PBEsol on HSE06 geometries predicts that the Nb–In complex (Nb_Hf–In_Hf) in m-HfO2 (charge +1, spin 1/2, about C1 symmetry, nucleus: O with 2 Hf at 2.03 to 2.09 Å and 1 In at 2.09 Å, 2.81 Å from the atom with the most spin) has an isotropic hyperfine interaction with the oxygen-17 nucleus of -2.94 MHz, a ¹⁷O anisotropic hfi parameter (A∥ − a)/2 of -7.69 MHz, a ¹⁷O nuclear quadrupole coupling e²Qq/h of -1.50 MHz and a Voronoi spin population of the atom of 0.048 electrons. PBEsol on HSE06 geometries predicts that the H–Ti complex (H_i–Ti_Ga) in beta-Ga2O3 (charge +1, spin 1/2, on the Ga site with 6 O at a mean 2.00 Å, about C1 symmetry, nucleus: O with 2 Ga at 1.83 to 1.93 Å and 1 Ti at 1.99 Å, 1.99 Å from the atom with the most spin) has an isotropic hyperfine interaction with the oxygen-17 nucleus of 1.98 MHz, a ¹⁷O anisotropic hfi parameter (A∥ − a)/2 of -2.42 MHz, a ¹⁷O nuclear quadrupole coupling e²Qq/h of -3.63 MHz and a Voronoi spin population of the atom of 0.018 electrons. HSE06 predicts that an Ir atom occupying a Zn lattice site (Ir_Zn) in zincite (ZnO) (charge +2, spin 1/2, about Cs symmetry, nucleus: O with 1 Ir at 1.92 Å and 3 Zn at 2.03 to 2.11 Å, 1.92 Å from the atom with the most spin) (remark: sensitive to the k-mesh) has an isotropic hyperfine interaction with the oxygen-17 nucleus of -24.5 MHz, a ¹⁷O anisotropic hfi parameter (A∥ − a)/2 of -16.4 MHz, a ¹⁷O nuclear quadrupole coupling e²Qq/h of 5.30 MHz, an EFG asymmetry parameter η of 0.13, a Voronoi spin population of the atom of 0.090 electrons and a s contribution to the site's PAW-sphere spin magnetisation of 0.003 electrons. DD-PBE0 on HSE06 geometries predicts that the Ti–Ga complex (Ti_Mg–Ga_Mg) in rock-salt MgO (charge 0, spin 1/2, about C2v symmetry, nucleus: O with 1 Ga at 2.08 Å and 5 Mg at 2.12 to 2.15 Å, 4.35 Å from the atom with the most spin, mean of 2 alike) (remark: this charge is never the stable one) has an isotropic hyperfine interaction with the oxygen-17 nucleus of 18.4 MHz, a ¹⁷O anisotropic hfi parameter (A∥ − a)/2 of 2.01 MHz, a ¹⁷O nuclear quadrupole coupling e²Qq/h of -1.91 MHz and a Voronoi spin population of the atom of -0.014 electrons. DD-PBE0 on HSE06 geometries predicts that the B–B complex (B_Si–B_Si) in N2 O1 Si2 in Cmc21, orthorhombic (charge -1, spin 1/2, about C1 symmetry, nucleus: O with 1 B at 1.46 Å and 1 Si at 1.61 Å, 2.47 Å from the atom with the most spin) has an isotropic hyperfine interaction with the oxygen-17 nucleus of -22.4 MHz, a ¹⁷O anisotropic hfi parameter (A∥ − a)/2 of -4.73 MHz, a ¹⁷O nuclear quadrupole coupling e²Qq/h of -6.74 MHz and a Voronoi spin population of the atom of 0.026 electrons. PBEsol on HSE06 geometries gives the Si–La complex (Si_Al–La_Al) in corundum (Al2O3) (charge 0, spin 1/2, about C1 symmetry, nucleus: O with 1 Si at 1.69 Å and 3 Al at 1.89 to 2.10 Å, 1.69 Å from the atom with the most spin) (remark: this charge is never the stable one) an isotropic hyperfine interaction with the oxygen-17 nucleus of -55.9 MHz, a ¹⁷O anisotropic hfi parameter (A∥ − a)/2 of -4.92 MHz and a Voronoi spin population of the atom of 0.032 electrons. HSE06 gives the Sn–As complex (Sn_Si–As_Si) in low quartz (SiO2) (charge 0, spin 1/2, about C1 symmetry, nucleus: O with 1 Si at 1.62 Å and 1 As at 1.79 Å, 1.79 Å from the atom with the most spin) (remark: this charge is never the stable one) an isotropic hyperfine interaction with the oxygen-17 nucleus of -150 MHz, a ¹⁷O anisotropic hfi parameter (A∥ − a)/2 of -32.2 MHz, a ¹⁷O nuclear quadrupole coupling e²Qq/h of -6.59 MHz, an EFG asymmetry parameter η of 0.43, a Voronoi spin population of the atom of 0.190 electrons and a s contribution to the site's PAW-sphere spin magnetisation of 0.018 electrons. PBEsol on HSE06 geometries predicts that an Os atom occupying a Zr lattice site (Os_Zr) in baddeleyite (ZrO2) (charge -1, spin 1/2, about C1 symmetry, nucleus: O with 1 Os at 2.02 Å and 2 Zr at 2.04 to 2.09 Å, 2.02 Å from the atom with the most spin) has an isotropic hyperfine interaction with the oxygen-17 nucleus of -2.63 MHz, a ¹⁷O anisotropic hfi parameter (A∥ − a)/2 of -5.90 MHz, a ¹⁷O nuclear quadrupole coupling e²Qq/h of -3.41 MHz and a Voronoi spin population of the atom of 0.040 electrons. r²SCAN on HSE06 geometries predicts that a Co atom occupying a Sn lattice site (Co_Sn) in tetragonal rutile SnO2 (charge -1, spin 2, about D2h symmetry, nucleus: O with 2 Sn at 2.03 to 2.04 Å and 1 Co at 2.04 Å, 2.04 Å from the atom with the most spin, mean of 4 alike) (remark: in a test radical the isotropic part was over 25% off the all-electron value) has an isotropic hyperfine interaction with the oxygen-17 nucleus of -17.2 MHz and a ¹⁷O anisotropic hfi parameter (A∥ − a)/2 of -2.89 MHz. DD-PBE0 on HSE06 geometries gives a Sc atom occupying a Hf lattice site (Sc_Hf) in ordered Hf0.5Zr0.5O2 in Pc, monoclinic (polar orthorhombic phase, Hf and Zr in alternate (001) planes, charge 0, spin 1/2, about C1 symmetry, nucleus: O with 1 Sc at 2.16 Å, 1 Hf at 2.25 Å and 1 Zr at 2.27 Å, with the most spin) (remark: a lower, rearranged state exists) an isotropic hyperfine interaction with the oxygen-17 nucleus of -42.6 MHz, a ¹⁷O anisotropic hfi parameter (A∥ − a)/2 of -119 MHz, a ¹⁷O nuclear quadrupole coupling e²Qq/h of -13.6 MHz and a Voronoi spin population of the atom of 0.794 electrons. HSE06 gives the vacancy–Hf complex (Vac_Ge–Hf_Ge) in alpha-quartz GeO2 in P3121, trigonal (charge -1, spin 1/2, about C1 symmetry, nucleus: O with 1 O at 1.31 Å and 1 Hf at 2.57 Å, part of the defect and with the most spin) an isotropic hyperfine interaction with the oxygen-17 nucleus of -52.0 MHz, a ¹⁷O anisotropic hfi parameter (A∥ − a)/2 of -114 MHz, a ¹⁷O nuclear quadrupole coupling e²Qq/h of 17.7 MHz, an EFG asymmetry parameter η of 0.67, a Voronoi spin population of the atom of 0.658 electrons and a s contribution to the site's PAW-sphere spin magnetisation of 0.011 electrons. PBEsol on HSE06 geometries predicts that a Co atom occupying a Ti lattice site (Co_Ti) in rutile TiO2 in P42/mnm, tetragonal (charge +1, spin 1, about C1 symmetry, nucleus: O with 3 Ti at 1.87 to 2.01 Å, 2.79 Å from the atom with the most spin) (remark: this charge is never the stable one) has an isotropic hyperfine interaction with the oxygen-17 nucleus of -1.42 MHz, a ¹⁷O anisotropic hfi parameter (A∥ − a)/2 of -1.38 MHz, a ¹⁷O nuclear quadrupole coupling e²Qq/h of -1.52 MHz and a Voronoi spin population of the atom of 0.016 electrons. r²SCAN on HSE06 geometries gives an Ir atom occupying a Ga lattice site (Ir_Ga) in indium gallium zinc oxide (InGaZnO4) in P2/m, monoclinic (Ga and Zn ordered in rows, charge 0, spin 1, about Cs symmetry, nucleus: O with 1 Ga at 1.86 Å, 1 Zn at 1.99 Å and 1 Ir at 2.02 Å, 2.02 Å from the atom with the most spin, mean of 2 alike) (remark: in a test radical the isotropic part was over 25% off the all-electron value) an isotropic hyperfine interaction with the oxygen-17 nucleus of -27.7 MHz and a ¹⁷O anisotropic hfi parameter (A∥ − a)/2 of 4.98 MHz. PBEsol on HSE06 geometries predicts that a Bi atom occupying an Y lattice site (Bi_Y) in cubic Y2O3 in Ia-3, cubic (charge -3, spin 1/2, on the Y site with 6 O at a mean 2.28 Å, about C1 symmetry, nucleus: O with 3 Y at 2.13 to 2.37 Å and 1 Bi at 2.41 Å, 2.41 Å from the atom with the most spin) (remark: this charge is never the stable one) has an isotropic hyperfine interaction with the oxygen-17 nucleus of -16.4 MHz, a ¹⁷O anisotropic hfi parameter (A∥ − a)/2 of -9.18 MHz, a ¹⁷O nuclear quadrupole coupling e²Qq/h of -2.59 MHz and a Voronoi spin population of the atom of 0.078 electrons. DD-PBE0 on HSE06 geometries predicts that the vacancy–F complex (Vac_O–F_O) in A-La2O3 (charge -1, spin 1, on the O site with 6 La at a mean 2.73 Å and the O site with 4 La at a mean 2.39 Å, about Cs symmetry, nucleus: O with 4 La at 2.32 to 2.41 Å, 4.54 Å from the atom with the most spin, mean of 2 alike) has an isotropic hyperfine interaction with the oxygen-17 nucleus of -0.62 MHz, a ¹⁷O anisotropic hfi parameter (A∥ − a)/2 of -1.93 MHz, a ¹⁷O nuclear quadrupole coupling e²Qq/h of 0.90 MHz and a Voronoi spin population of the atom of 0.043 electrons.